DFT results

Cd4SSe3 (space group C2/m) by HISS (remark: doubtful: the average over energy may be far from the value at the Fermi level itself, and can even change the other way) -> D(E) averaged from about 0.4 eV below to about 0.4 eV above EF 0.027 states/eV per atom
CaZn4Ge3 (space group P4/mmm), neutral O interstitial defect, 32-atom host supercell by PBEsol (remark: doubtful) -> D(E) averaged from about 0.4 eV below to about 0.4 eV above EF 0.215 states/eV per atom